1. MoPt3 (space group Pm-3m, #221), (001) plane strained biaxially by -1.5%: DFT-LDA (remark: doubtful) mean magnitude of the group velocity on the Fermi surface 2.852 10⁵ m/s
2. MgSc2Fe (space group P4/mmm, #123), +2% (001) biaxial strain, out-of-plane dimension fixed: DFT (PBEsol) (remark: doubtful) mean magnitude of the group velocity on the Fermi surface 3.140 10⁵ m/s
3. Ga2RuIr (space group Fm-3m, #225): DFT (PBEsol) (remark: doubtful) mean magnitude of the group velocity on the Fermi surface 7.030 10⁵ m/s
4. B2 MnPd, -3% (111) biaxial strain, out-of-plane dimension fixed: r2SCAN meta-GGA (remark: not the ground state; doubtful) mean magnitude of the group velocity on the Fermi surface 5.672 10⁵ m/s
5. hexagonal close-packed Ti, +6.75% [0001]/[11-20] shear strain: rSCAN mean magnitude of the group velocity on the Fermi surface 2.920 10⁵ m/s, elastic strain energy 12.63 meV per atom, τ_shear 3.355 GPa
6. HfNb2In (space group P4/mmm): SCAN (remark: doubtful) mean magnitude of the group velocity on the Fermi surface 2.719 10⁵ m/s
7. V2C (space group P-3m1): AM05 (remark: doubtful) mean magnitude of the group velocity on the Fermi surface 2.037 10⁵ m/s
8. PtCu3 (space group Pm-3m, #221), (110) plane strained biaxially by +2%: TM (remark: doubtful) mean magnitude of the group velocity on the Fermi surface 5.219 10⁵ m/s
9. L12 VPd3: BEEF-vdW (remark: doubtful) mean magnitude of the group velocity on the Fermi surface 2.118 10⁵ m/s
10. Ni2AuZn (space group I4/mmm): r2SCAN-L mean magnitude of the group velocity on the Fermi surface 3.009 10⁵ m/s
11. Ni2CuGa (space group P4/mmm, #123), using the Ni2CuSn cell parameters: DFT (PBEsol) (remark: doubtful) mean magnitude of the group velocity on the Fermi surface 3.027 10⁵ m/s
12. Ti3Sn (space group Pm-3m, #221): r2SCAN meta-GGA (remark: doubtful) mean magnitude of the group velocity on the Fermi surface 2.039 10⁵ m/s